Calculated properties

Formula & Space group & System & Functional & Remark & Result \\
\hline
MgLa3O & Pm-3m & - & r2SCAN & - & softest optical mode frequency at q = 0 (negative if unstable) 76.17 cm^-1 \\
Rb2PdOSe & Imm2 & +1.8% shear strain between [010] and [001] & r2SCAN & - & softest optical mode frequency at q = 0 (negative if unstable) 50.45 cm^-1 \\
NaHF & C2/m & - & PBEsol+D4 & - & softest optical mode frequency at q = 0 (negative if unstable) 102.8 cm^-1; average high-frequency dielectric constant 1.815; n$_{avg}$ (long-wavelength limit, mean over directions) 1.347 \\
Tl$_2$SnSTe$_2$ & P3m1 & - & HSE06 & - & softest optical mode frequency at q = 0 (negative if unstable) 24.84 cm^-1 \\
Ba$_2$Sb$_2$O$_5$ & P2$_1$/c & - & PBEsol & - & softest optical mode frequency at q = 0 (negative if unstable) 37.09 cm^-1; average high-frequency dielectric constant 5.301; n$_{avg}$ (long-wavelength limit, mean over directions) 2.302 \\
Al$_5$As$_2$P$_3$ & R3m & (0001) plane strained biaxially by -0.75% & PBEsol & - & softest optical mode frequency at q = 0 (negative if unstable) 57.35 cm^-1; average high-frequency dielectric constant 8.731; n$_{avg}$ (long-wavelength limit, mean over directions) 2.955; birefringence n$_∥$ − n$_⊥$ relative to the optic axis 0.012 \\
Hg2SeTe & I-42d & - & PET-OMat-S (machine-learned potential) & - & softest optical mode frequency at q = 0 (negative if unstable) 20.79 cm^-1 \\
B2 KH & - & (001) plane strained biaxially by +1.2% & optPBE-vdW & - & softest optical mode frequency at q = 0 (negative if unstable) 380.3 cm^-1 \\
TaWV2Ge2 & P4mm & - & PET-MAD-S 1.6 (machine-learned potential) & - & softest optical mode frequency at q = 0 (negative if unstable) 84.93 cm^-1 \\
BeHgMg2S4 & R3m & - & B3LYP & - & softest optical mode frequency at q = 0 (negative if unstable) 34.91 cm^-1 \\
TaPt$_5$ & Cmmm & - & PET-MAD-S 1.6 (machine-learned potential) & - & softest optical mode frequency at q = 0 (negative if unstable) 86.70 cm^-1 \\
InAl3P3Sb & Pmm2 & +3% biaxial strain in the (001) plane & r2SCAN & - & softest optical mode frequency at q = 0 (negative if unstable) 69.44 cm^-1 \\
omega-phase Ti & - & under uniaxial strain of +0.75% in the [0001] direction & r2SCAN & - & softest optical mode frequency at q = 0 (negative if unstable) 149.7 cm^-1 \\
InGa3P2As2 & P3m1 & - & HSE06 & - & softest optical mode frequency at q = 0 (negative if unstable) 49.75 cm^-1 \\
Pb$_3$Sn$_3$Se$_2$Te$_4$ & C2/m & - & r2SCAN & - & softest optical mode frequency at q = 0 (negative if unstable) -35.82 cm^-1 \\
Mo5Nb3 & P4/mmm & - & PBEsol & - & softest optical mode frequency at q = 0 (negative if unstable) 71.94 cm^-1; phonon-induced electrical resistivity parallel to the basal plane at 300 K 3.773 uOhm cm; phonon-limited electrical resistivity ρ$_c$ at 300 K 4.967 uOhm cm; electron-phonon coupling parameter 0.209; electron mean free path λ (300 K) 21.46 nm \\
ScGaZnO$_4$ & R3m & (0001) plane strained biaxially by -0.75% & PBEsol & - & softest optical mode frequency at q = 0 (negative if unstable) 99.48 cm^-1; average high-frequency dielectric constant 4.442; n$_{avg}$ (long-wavelength limit, mean over directions) 2.107; birefringence n$_∥$ − n$_⊥$ relative to the optic axis -0.019 \\
SrLaRh$_2$N$_2$ & P$\bar{4}$m2 & - & r2SCAN & - & softest optical mode frequency at q = 0 (negative if unstable) 81.75 cm^-1 \\
CGe$_{12}$Si$_3$ & P3m1 & - & PET-OMAD-S (machine-learned potential) & - & softest optical mode frequency at q = 0 (negative if unstable) 33.30 cm^-1 \\
InAlSe$_3$ & C2/m & at p = 1.5 GPa & SevenNet-l3i5+D3(BJ) (machine-learned potential) & - & softest optical mode frequency at q = 0 (negative if unstable) 32.46 cm^-1 \\
B$_2$PSb & R3m & - & r2SCAN & - & softest optical mode frequency at q = 0 (negative if unstable) 156.2 cm^-1; lattice thermal conductivity (κ$_{xx}$ + κ$_{yy}$ + κ$_{zz}$)/3 at 300 K 146.5 W/m-K; lattice thermal conductivity in the c direction at 300 K 119.9 W/m-K; mean κ$_{lat}$ of the monoisotopic crystal at T = 300 K 177.6 W/m-K \\
TiVN & P4/nmm & - & MACE-MPA-0 (machine-learned potential) & - & softest optical mode frequency at q = 0 (negative if unstable) 162.1 cm^-1 \\
CdSnF6 & Fm-3m & on the lattice of CaSnF6 & PBEsol+D3(BJ)-ATM & - & softest optical mode frequency at q = 0 (negative if unstable) -33.64 cm^-1; average high-frequency dielectric constant 2.142; n$_{avg}$ (long-wavelength limit, mean over directions) 1.464; birefringence n$_∥$ − n$_⊥$ relative to the optic axis 0.000 \\
MgZn$_3$Se$_4$ & P$\bar{4}$m2 & using the MgZn$_3$S$_4$ cell parameters & r2SCAN & - & softest optical mode frequency at q = 0 (negative if unstable) 35.68 cm^-1; average high-frequency dielectric constant 5.763; n$_{avg}$ (long-wavelength limit, mean over directions) 2.401; birefringence n$_∥$ − n$_⊥$ relative to the optic axis -0.027 \\
CsRb$_2$MgBr$_5$ & Immm & (100) plane strained biaxially by +0.75% & r2SCAN+D3(BJ) & - & softest optical mode frequency at q = 0 (negative if unstable) 41.21 cm^-1; average high-frequency dielectric constant 2.677; n$_{avg}$ (long-wavelength limit, mean over directions) 1.636 \\
Mg2AgAu4 & I4/mmm & - & HSE06 & - & softest optical mode frequency at q = 0 (negative if unstable) 41.50 cm^-1 \\
MgNiP & P4/nmm & - & PBEsol & - & softest optical mode frequency at q = 0 (negative if unstable) 138.4 cm^-1; phonon-induced electrical resistivity parallel to the basal plane at 300 K 19.58 uOhm cm; phonon-limited electrical resistivity ρ$_c$ at 300 K 23.65 uOhm cm; electron-phonon coupling parameter 0.328; electron mean free path λ (300 K) 6.593 nm \\
SnZn$_4$Se$_5$ & Imm2 & (001) plane strained biaxially by -0.5% & PBEsol & - & softest optical mode frequency at q = 0 (negative if unstable) 14.09 cm^-1 \\
In4GaAl3As8 & I-4m2 & - & r2SCAN & - & softest optical mode frequency at q = 0 (negative if unstable) 46.96 cm^-1; lattice thermal conductivity (κ$_{xx}$ + κ$_{yy}$ + κ$_{zz}$)/3 at 300 K 20.25 W/m-K; κ$_{ph}$(300 K) perpendicular to the c axis 21.05 W/m-K; lattice thermal conductivity in the c direction at 300 K 18.64 W/m-K; mean κ$_{lat}$ of the monoisotopic crystal at T = 300 K 20.31 W/m-K \\
BaRuNiGe$_2$ & I$\bar{4}$m2 & - & SevenNet-0 (machine-learned potential) & doubtful: it relaxed to a cell whose proportions differ from the given one's by over 8% & softest optical mode frequency at q = 0 (negative if unstable) 74.90 cm^-1 \\
In$_5$P$_2$As$_2$Sb & Cm & +1.6% [100] uniaxial strain, lateral dimensions fixed & PBEsol & - & softest optical mode frequency at q = 0 (negative if unstable) 39.59 cm^-1 \\
LiAg4Br5 & I4/m & - & SevenNet-l3i5 (machine-learned potential) & - & softest optical mode frequency at q = 0 (negative if unstable) 29.95 cm^-1 \\